{"compound": "AsCoHfZr", "space_group": "P21/m, no. 11", "system": "(100) surface plane, 9.9-Å-thick slab", "method": "HISS", "remark": "doubtful: it includes the strain energy of another functional's geometry", "γ_surf [J/m²]": 1.62}
{"compound": "ordered W0.8Mo0.2", "space_group": "I4/m, no. 87", "system": "(100) surface plane, 10.6-Å-thick slab", "method": "HSE06", "remark": "doubtful: it includes the strain energy of another functional's geometry", "γ_surf [J/m²]": 4.15}
{"compound": "Ir2ZnZr", "space_group": "Fm-3m, no. 225", "system": "(110) surface plane, 6.6-Å-thick slab", "method": "r2SCAN+SOC", "γ_surf [J/m²]": 2.13}
{"compound": "GeTi2", "space_group": "I4/mcm, no. 140", "system": "(101) surface plane, 15.6-Å-thick slab", "method": "r2SCAN", "γ_surf [J/m²]": 1.96}
{"compound": "IrPTe", "space_group": "Pca21, no. 29", "system": "(010) surface plane, 18.2-Å-thick slab", "method": "PBEsol", "γ_surf [J/m²]": 0.99}
{"compound": "ordered Ga0.8Al0.2Sb", "space_group": "I-4, no. 82", "system": "(100) surface plane, 19.4-Å-thick slab", "method": "r2SCAN", "remark": "doubtful: it includes the strain energy of another functional's geometry", "γ_surf [J/m²]": 0.80}
{"compound": "AgAlHfPd", "space_group": "F-43m, no. 216", "system": "(110) surface plane, 9.1-Å-thick slab", "method": "rev-vdW-DF2", "γ_surf [J/m²]": 1.59}
{"compound": "BaMgPdSr", "space_group": "R3m, no. 160", "system": "(11-20) surface plane, 9.1-Å-thick slab", "method": "PBEsol", "γ_surf [J/m²]": 0.50}
{"compound": "AlFe3Sc2", "space_group": "P63/mmc, no. 194", "system": "(10-10) surface plane, 12.9-Å-thick slab", "method": "r2SCAN", "remark": "doubtful", "γ_surf [J/m²]": 1.84}
{"compound": "Sc2SiSe", "space_group": "Cmcm", "system": "(001) surface, 3.7 Å film", "method": "PET-OMAD-S (machine-learned potential)", "γ_surf [J/m²]": 1.27}
{"compound": "Al2Ca3Ge4", "space_group": "C2/m, no. 12", "system": "(110) surface plane, 15.4-Å-thick slab", "method": "r2SCAN", "γ_surf [J/m²]": 0.86}
{"compound": "NiRuSc2", "space_group": "Fm-3m, no. 225", "system": "(110) surface plane, 4.4-Å-thick slab", "method": "PBEsol", "γ_surf [J/m²]": 1.72}
{"compound": "C2Fe5", "space_group": "C2/c, no. 15", "system": "(001) surface plane, 12.2-Å-thick slab", "method": "PBEsol", "γ_surf [J/m²]": 3.07}
{"compound": "Co5Ni6Pd", "space_group": "Cmmm, no. 65", "system": "(010) surface plane, 15.7-Å-thick slab", "method": "r2SCAN", "γ_surf [J/m²]": 2.54}
{"compound": "Fe4Pd5", "space_group": "I4/mmm, no. 139", "system": "(110) surface plane, 11.3-Å-thick slab", "method": "PBEsol", "γ_surf [J/m²]": 2.35}
{"compound": "CaLa4Te5", "space_group": "I4/mmm", "system": "(100) surface, 9.0 Å film", "method": "PET-MAD-S 1.6 (machine-learned potential)", "γ_surf [J/m²]": 0.81}